Calculated properties

Within rev-vdW-DF2//r²SCAN+rVV10, the ligand transfer F* + TiCl4 → Cl* + TiFCl3, which hands Cl to a top Hf atom (originally bonded to 5 F and 3 O; already with 1 Cl in place of as many F) on fluorinated monoclinic HfO2(-111), with 18.3 F per nm² (1.31 nm² cell) (remark: not checked against measurements; the ligand ends on another atom; the starting surface has a lower form; the surface is metastable, as it has a lower form) is found to have an energy of the separated products relative to the most strongly bound state found of 0.86 eV.
the formation of Al* and N(CH3)3* from Al(N(CH3)3)* over the Al-terminated (10-11) facet of Ni2Al3 was studied in optB88-vdW//rev-vdW-DF2 (remark: this method puts whole depositions too far uphill), where its energy of reaction with all species adsorbed separately equals -0.09 eV.
the reaction Ti(N(CH3)2)Cl* → TiCl* + N(CH3)2* on N/Ti-terminated TiN(100) was studied in RPBE//rev-vdW-DF2 (remark: this method puts whole depositions too far uphill), where its energy of reaction with all species adsorbed separately equals 1.48 eV.
Within rev-vdW-DF2//r²SCAN+rVV10, the etch step F2(g) → F (on 1 C) + F (on 1 Si) (F2 breaking its F-F bond) on bare 4H-SiC(11-20) surface (1.07 nm² cell) (remark: not checked against measurements) is found to have a reaction energy with the separated reactants as the zero of energy of -6.68 eV.
the reaction CHCHCHC* → CCHCHC* + H* on Mo/Si-terminated tetragonal MoSi2(110) was studied in optB88-vdW//rev-vdW-DF2 (remark: not checked against measurements), where its energy of reaction with all species adsorbed separately equals 0.05 eV.
The reaction CH3(g) + H* → CH4(g) (abstraction by a radical) at a surface Sn atom next to Ge on H-covered Ge(001)-2×1 (2.56 nm² cell) was studied in RPBE//r²SCAN+rVV10 (remark: not checked against measurements), where its E(separated products) − E(separated reactants) equals -2.04 eV, its energy of the adsorbed products relative to the separated reactants, before desorption equals -1.92 eV and its energy needed to release the adsorbed product into the gas phase equals -0.12 eV.
Within RPBE//rev-vdW-DF2, the reaction HCOOH* → HCOO* + H* on Ru(0001) precovered with 5.9 CO per nm² (1.02 nm² cell) (remark: not checked against measurements) is found to have an energy of reaction with all species adsorbed separately of -0.95 eV.
Within rev-vdW-DF2, the surface step H2O* + Cl* → HCl* + OH* on an Rh(211) slab carrying 5.6 preadsorbed Cl atoms per nm² (1.07 nm² cell) (remark: not checked against measurements) is found to have an energy of reaction with all species adsorbed separately of 0.98 eV.
Within rev-vdW-DF2//r²SCAN+rVV10, the ligand transfer O* + PCl3 → O-PCl2* + Cl*, which hands Cl to a top Zr atom (originally bonded to 6 O) on adsorbate-free m-ZrO2(-111) (1.33 nm² cell) (remark: not checked against measurements; the ligand ends on another atom) is found to have a product energy relative to the isolated reactants, at the most favourable site found of -2.58 eV.
Within PBE0-D3(BJ) on r²SCAN+rVV10 geometries, the reaction Si-O + H2 → Si-H + H-O of one molecule with one Si-O bond in a-SiO_x with x = 1.5 (simulation cell: Si44O66) (at one 1.63 Å bond picked as typical, with the attacked Si bonded to 3 O and 1 Si, and the leaving O to 2 Si at an angle of 146° to the bond) (remark: the same calculation in r2SCAN+rVV10 missed its lab check on reaction energies; the glass is a bond-switching model) is found to have a ΔE_rxn (vs. free molecule + empty glass, negative = favourable) of 1.58 eV.
The reaction Sr-O + H2 → Sr-H + H-O of one molecule with one Sr-O bond in SrTiO3 in non-crystalline form (lowest found in a search over such bonds) was studied in r²SCAN on r²SCAN+rVV10 geometries (remark: the same calculation in r2SCAN+rVV10 missed its lab check on reaction energies; a learned potential made the glass; the search is unsure in glasses with a metal; reducing the cations instead may be far more favourable; the attacked bond doesn't fully break), where its ΔE_rxn (vs. free molecule + empty glass, negative = favourable) equals 0.21 eV.
The reaction Y-O + NH3 → Y-NH2 + H-O of one molecule with one Y-O bond in Y2O3 in non-crystalline form (at one 2.21 Å bond picked as typical, with the attacked Y bonded to 6 O, and the leaving O to 4 Y at angles of 94°, 106° and 132° to the bond) was studied in r²SCAN+rVV10 (remark: this method missed its lab check on reaction energies; a learned potential made the glass; other bonds change too; the search is unsure in glasses with a metal; the attacked bond doesn't fully break; includes a lasting rearrangement of the glass), where its ΔE_rxn (vs. free molecule + empty glass, negative = favourable) equals 1.38 eV.
Within r²SCAN+rVV10, the reaction O-GaEt2* + NH2 → O-GaEt(CH2CH2)* + NH3 (hydrogen abstraction by a radical; following O-H* + GaEt3 → O-GaEt2* + C2H6; the grafted Ga is bonded to one O and one OH of the surface) on hydroxylated α-cristobalite SiO2(101) (single silanols, 4.9 OH/nm²) (1.63 nm² cell) (remark: not checked against measurements) is found to have a net energy change from isolated reactants to isolated products of -0.54 eV, a reaction energy ΔEr before product desorption, referenced to the separated reactants of -1.24 eV and an energy change on desorption of the product molecule (adsorbed → gas) of 0.69 eV.
Within HSE06-D3(BJ)//r²SCAN+rVV10 with a CCSD(T) cluster correction, the etch step (*Ge)2(*GeH)GeH + F2(g) → (*Ge)2(*GeH)GeF + HF(g) (F2 replacing H) on Ge(100)-(2×1), with one H on each dimer atom (1.28 nm² cell) (remark: not checked against measurements; the molecule's second half may instead land elsewhere or escape) is found to have a reaction energy before product desorption (relative to isolated reactants) of -6.20 eV and an energy required to desorb the volatile reaction product of 0.16 eV.
Within rev-vdW-DF2, the reaction CHCHNH* → CHCHN* + H* on Co/Si-terminated CoSi2(110) (remark: not checked against measurements) is found to have an energy of reaction with all species adsorbed separately of 0.26 eV.
the reaction Sc(Me-amd)Cp2* → ScCp2* + Me-amd* on Sc/Si-terminated ScSi(010) (axes c < a < b) (Me-amd: N,N'-dimethylacetamidinate) was studied in optB88-vdW//rev-vdW-DF2 (remark: this method puts whole depositions too far uphill; an adsorbate's ring lies on the surface, and has nearly left its metal), where its energy of reaction with all species adsorbed separately equals -0.09 eV.